Calculated properties

Crystal  Symmetry  Method  Remark  Highest optical phonon frequency at Γ [cm^-1]
orthorhombic Co1 Mn2 Pd3 Pt2  #38  PET-OMat-S (machine-learned potential)  without LO-TO splitting  214